Computed values

1. TaRu₅Si₄ [P4/mmm, No. 123], under an applied pressure of 2 GPa: DFT (PBEsol) (remark: without LO-TO splitting) highest phonon wavenumber at q = 0 (without LO–TO splitting) 463 cm-1
2. CaHOF [R3m], -0.8% biaxial strain in the (0001) plane: DFT (PBEsol) (remark: without LO-TO splitting) highest phonon wavenumber at q = 0 (without LO–TO splitting) 3453 cm-1
3. InGa₃Te₃Se [P3m1, No. 156]: PET-OMat-S+D3(BJ) (machine-learned potential) (remark: without LO-TO splitting) highest phonon wavenumber at q = 0 (without LO–TO splitting) 278 cm-1
4. ZnAl₂SnBi₄ [I4̄2m, No. 121]: PET-OMAD-S (machine-learned potential) (remark: without LO-TO splitting) highest phonon wavenumber at q = 0 (without LO–TO splitting) 275 cm-1
5. chalcopyrite copper indium telluride, ε_biax = -1.5% in the (110) plane: DFT (PBEsol) (remark: without LO-TO splitting) highest phonon wavenumber at q = 0 (without LO–TO splitting) 187 cm-1
6. Ti₂WCu [P4/mmm, No. 123]: HSE06 hybrid DFT (remark: without LO-TO splitting) highest phonon wavenumber at q = 0 (without LO–TO splitting) 299 cm-1
7. YCd₂AsO₆ [R3, No. 146]: r²SCAN+D3(BJ) (remark: without LO-TO splitting) highest phonon wavenumber at q = 0 (without LO–TO splitting) 751 cm-1
8. BaSrSnGe [Amm2, No. 38]: PET-OMat-S (machine-learned potential) (remark: without LO-TO splitting) highest phonon wavenumber at q = 0 (without LO–TO splitting) 163 cm-1
9. ScAlGe [P6̄2m, No. 189]: PET-OMat-S (machine-learned potential) (remark: without LO-TO splitting) highest phonon wavenumber at q = 0 (without LO–TO splitting) 288 cm-1
10. SnGeSe₄ [C2, No. 5]: HSE06 hybrid DFT (remark: without LO-TO splitting) highest phonon wavenumber at q = 0 (without LO–TO splitting) 290 cm-1
11. Li₃Tl [Fm3̄m, No. 225], under an applied pressure of 4.5 GPa: PET-OMAD-S (machine-learned potential) (remark: without LO-TO splitting) highest phonon wavenumber at q = 0 (without LO–TO splitting) 399 cm-1
12. In2AlGaSe4 [P1], +1.6% biaxial strain in the (001) plane, other dimensions held: DFT (PBEsol) (remark: without LO-TO splitting) highest phonon wavenumber at q = 0 (without LO–TO splitting) 365 cm-1
13. Ga₄PSb₃ [P3m1, No. 156], in the unit cell of In₄PSb₃: r2SCAN meta-GGA (remark: without LO-TO splitting) highest phonon wavenumber at q = 0 (without LO–TO splitting) 272 cm-1
14. Sr₂Bi₂O₇ [Imma, No. 74], uniaxial [001] strain of -2.4%: HSE06 hybrid DFT (remark: without LO-TO splitting) highest phonon wavenumber at q = 0 (without LO–TO splitting) 713 cm-1
15. Co3Ge [Pm-3m]: HSE12s (remark: without LO-TO splitting) highest phonon wavenumber at q = 0 (without LO–TO splitting) 270 cm-1
16. Ir₅ZnAl₄ [P4/mmm, No. 123]: PET-MAD-S 1.6 (machine-learned potential) (remark: without LO-TO splitting) highest phonon wavenumber at q = 0 (without LO–TO splitting) 438 cm-1
17. Cd₂ZnSeTe₂ [I4̄m2, No. 119]: rev-vdW-DF2 (remark: without LO-TO splitting) highest phonon wavenumber at q = 0 (without LO–TO splitting) 170 cm-1
18. Ag₃SO₄F [P4̄3m, No. 215]: HSE06 hybrid DFT (remark: without LO-TO splitting) highest phonon wavenumber at q = 0 (without LO–TO splitting) 1084 cm-1
19. AgZnAsO₄ [I4̄, No. 82]: DFT (PBEsol) (remark: without LO-TO splitting) highest phonon wavenumber at q = 0 (without LO–TO splitting) 791 cm-1
20. VNi₂Ag [P4/mmm, No. 123]: MACE-MPA-0 (machine-learned potential) (remark: without LO-TO splitting) highest phonon wavenumber at q = 0 (without LO–TO splitting) 252 cm-1
21. Ba2AgAuO4 [C2/m], +1.12% shear strain between [100] and [001]: r2SCAN meta-GGA (remark: without LO-TO splitting) highest phonon wavenumber at q = 0 (without LO–TO splitting) 550 cm-1
22. Y2Rh3Si [R-3m]: DFT (PBEsol) (remark: without LO-TO splitting) highest phonon wavenumber at q = 0 (without LO–TO splitting) 348 cm-1
23. Mn3FeNi2 [P4/mmm], +1.5% biaxial strain in the (110) plane: SevenNet-l3i5 (machine-learned potential) (remark: without LO-TO splitting) highest phonon wavenumber at q = 0 (without LO–TO splitting) 280 cm-1
24. ScPtNiCu [Pmmm, No. 47]: HSE06 hybrid DFT (remark: without LO-TO splitting) highest phonon wavenumber at q = 0 (without LO–TO splitting) 260 cm-1
25. NaMgCuSe₂ [P2/c, No. 13]: DFT (PBEsol) (remark: without LO-TO splitting) highest phonon wavenumber at q = 0 (without LO–TO splitting) 336 cm-1
26. Al₄CO₄ (aluminum tetraoxycarbide) [Cmc2₁, No. 36], uniaxial [010] strain of +2%: r²SCAN+D3(BJ)-ATM (remark: without LO-TO splitting) highest phonon wavenumber at q = 0 (without LO–TO splitting) 917 cm-1
27. NiGe (nickel germanide) [P4/nmm, No. 129], -4.5% biaxial strain parallel to (110), zero out-of-plane strain: PET-MAD-S 1.6 (machine-learned potential) (remark: without LO-TO splitting) highest phonon wavenumber at q = 0 (without LO–TO splitting) 386 cm-1
28. BaMgAg₂Si [I4̄m2, No. 119]: DFT (PBEsol) (remark: without LO-TO splitting) highest phonon wavenumber at q = 0 (without LO–TO splitting) 230 cm-1
29. ZrMo₂Si₆ [C222, No. 21]: DFT (PBEsol) (remark: without LO-TO splitting) highest phonon wavenumber at q = 0 (without LO–TO splitting) 412 cm-1
30. LiGeP [R3m, No. 160]: DFT (PBEsol) (remark: without LO-TO splitting) highest phonon wavenumber at q = 0 (without LO–TO splitting) 367 cm-1
31. alpha-germanium monotelluride [R3m, No. 160], +1% [11̄00] uniaxial strain, lateral dimensions fixed: r2SCAN meta-GGA (remark: without LO-TO splitting) highest phonon wavenumber at q = 0 (without LO–TO splitting) 156 cm-1 [experimental value: unstrained GeTe (rhombohedral, R3m): highest zone-centre phonon 122 cm⁻¹ (A1 mode, Raman)]
32. Cs₂LaAgI₆ [P3̄m1, No. 164]: r2SCAN meta-GGA (remark: without LO-TO splitting) highest phonon wavenumber at q = 0 (without LO–TO splitting) 147 cm-1